Simulation summary

[harmonic transition-state theory on rev-vdW-DF2] the reaction Rh(CH2CHCH2)(CO)* → Rh(CO)* + CH2CHCH2* on Al/Rh-terminated RhAl(110) (remark: this method missed its lab check on barriers; close to its periodic image, so may depend on the cell's size): log10 of the forward rate constant in s⁻¹ (200 °C) = 2.3, log10 of the forward rate constant in s⁻¹ (300 °C) = 4.1, log10 of the forward rate constant in s⁻¹ (400 °C) = 5.3, log10 of the backward rate constant in s⁻¹ (300 °C, per site at unit coverages) = 7.8
[r2SCAN meta-GGA] Mo [Im-3m], free-standing 1.12 nm thick (110) film, 5 atomic layers, 300 K, current along [001] (remark: not checked against measurements): ballistic conductance per width (Fermi level shifted by -0.2 eV) = 19.3 G₀/nm, ballistic conductance per width (Fermi level shifted by -0.1 eV) = 18.9 G₀/nm, ballistic conductance per width (Fermi level shifted by +0.1 eV) = 21.9 G₀/nm, ballistic conductance per width (Fermi level shifted by +0.2 eV) = 24.6 G₀/nm
[transition-state theory on ωB97M-V//r2SCAN+rVV10] β-Si3N4(0001) with 6.0 OH and 6.0 NH per nm², reaction OH* + Hacac → acac* + H2O (Hacac = acetylacetone (enol)), 1.50 nm² cell, gas at 10 Pa (remark: r2SCAN+rVV10 missed its lab check on sticking probabilities; the slab has a lower form): Arrhenius activation energy of the reaction from the adsorbed state (250 °C) = 2.19 eV, log10 of the rate constant of the reaction from the adsorbed state in s⁻¹ (250 °C) = -9.6, log10 of the reverse rate constant in s⁻¹ (250 °C) = -5.7, log10 of the reaction probability per collision (250 °C) = -19.7
[PBEsol ΔSCF on r2SCAN+rVV10 geometries] Ru(0001), with a quarter layer of O in hcp hollows (2×2), C atom (bonded to 3 H and In; one of 3 alike) of intact adsorbed InMe3, coverage 0.99 per nm² (remark: its lab check passed, but had no case like this; at best metastable, as a reacted form is lower): core-level C 1s binding energy (from the Fermi level, calibrated to one measured line) = 282.63 eV
[RPBE//rev-vdW-DF2] CHC* -> C2* + H* on IrSi(011) with Si termination, in the b < a < c setting (remark: not checked against measurements): reaction energy (each species adsorbed separately) = 0.82 eV
[RPBE//rev-vdW-DF2] the reaction cyclo[CCH2CH2CHCHCH2CH2CH]* + O* → cyclo[CCH2CH2CHCHCHCH2CH]* + OH* on Rh(211) (remark: not checked against measurements): reaction energy (each species adsorbed separately) = -0.29 eV
[r2SCAN+rVV10] HfO2 in the polar orthorhombic Pca2_1 structure with Y replacing 12.5% and Si replacing 6.25% of the cations, charge-balanced by vacancies on 3.12% of the O sites, stress-free, one quasi-random Hf26Y4Si2O62 cell, single domain, axis 1 the long one and 3 along the polarization as counted from fluorite (remark: the polar phase is strongly distorted; functionals disagree widely): clamped-ion piezoelectric constant e33 = 0.43 C/m², internal-strain part of the piezoelectric constant e33 = -2.01 C/m²
[r2SCAN meta-GGA] Ni at the Σ7 (321)[-111] symmetric tilt grain boundary in bcc W, one solute atom per 0.94 nm² (remark: this method missed its lab check): segregation energy from a substitutional site in bulk W (negative if bound) (most stable site) = -1.43 eV
[scalar-relativistic LDA] two-atom system of uncharged Zn and Hg in free space, lowest electronic state found, relative to the separate atoms (remark: not checked against measurements): interaction energy (1.4 Å apart) = 33.29 eV, interaction energy (1.5 Å apart) = 21.42 eV, interaction energy (1.6 Å apart) = 13.75 eV, interaction energy (1.8 Å apart) = 5.535 eV, interaction energy (2 Å apart) = 2.068 eV, interaction energy (2.2 Å apart) = 0.622 eV
[r2SCAN+rVV10] Ta(110) under 1.5% of biaxial tension: d-band centre of top-layer Ta relative to the Fermi level = 1.22 eV
[r2SCAN ΔSCF on r2SCAN+rVV10 geometries] α-cristobalite SiO2(101) with 4.9 single silanols per nm², C atom (in C12H15HfS; bonded to 3 H and C; one of 2 alike) of the adsorbed product of the step O-Hf(MeCp)2(OMe)* + H2S → O-Hf(MeCp)2(SH)* + MeOH (earlier: Hf(MeCp)2Me(OMe) binds at O-H and loses Me as CH4), coverage 0.61 per nm² (remark: its lab check passed, but had no case like this; the product may have lower forms): core-level C 1s binding energy (from the vacuum level of the adsorbate-free surface, calibrated to one measured line) = 290.32 eV
[r2SCAN+rVV10] clean (101) surface of anatase TiO2, ligand transfer O* + SOCl2 → O-SOCl* + Cl*, which hands Cl to a top Ti atom (originally bonded to 5 O), 1.55 nm² cell (remark: not checked against measurements): activation barrier (from the adsorbed state) = 0.44 eV, transition-state energy (relative to the separated reactants) = -0.38 eV, reverse barrier = 0.96 eV, overall barrier (largest rise from any state to a later one) = 0.44 eV
[optB88-vdW//rev-vdW-DF2] TiBr3 on the N/Ti-terminated (100) surface of TiN (remark: the same calculation in rev-vdW-DF2 missed its lab check): adsorption energy (negative if bound) = -3.46 eV, formation energy (against Ti(s), HBr(g) and H2(g)) = -6.44 eV
[HSE06-D3(BJ)//r2SCAN+rVV10] hydroxylated ZnO (wurtzite) (0001), 5.6 bridging OH/nm^2, reaction O-InMe2* + H2O → O-InMe(OH)* + CH4 (co-reactant's ligand exchange; following O-H* + InMe3 → O-InMe2* + CH4; the grafted In is bonded to one O and one OH of the surface), 1.08 nm² cell (remark: not checked against measurements; the polar slab has an unscreened field): adsorption energy before reaction (negative if bound) = -1.16 eV, reaction energy (from the separated reactants to the separated products) = -1.15 eV, reaction energy (from the separated reactants to the separated products, at the best site found) = -1.19 eV, reaction energy (from the separated reactants to the adsorbed products, before desorption) = -1.42 eV, desorption energy of the gaseous product = 0.27 eV
[r2SCAN+rVV10] monoclinic Hf0.5Zr0.5O2, space group P21/c, clamped to the polar phase's (101) plane at -3% biaxial strain, in its own lowest orientation, one quasi-random Hf16Zr16O64 cell (remark: the monoclinic phase is strongly distorted): effective coordination number of Hf = 6.3, mean bond length of Hf = 2.106 Å, effective coordination number of Zr = 6.3, mean bond length of Zr = 2.120 Å, effective coordination number of O = 3.2, mean bond length of O = 2.117 Å
[r2SCAN+rVV10] short-circuited VN(111)/wz-AlN(0001)/VN(111) heterostructure with each electrode terminated by its N plane, 8 cation planes thick, rock-salt VN strained to fit the film, abrupt single-domain model (remark: not checked against measurements): mean out-of-plane polar cation-anion offset in the bulk = 0.59 Å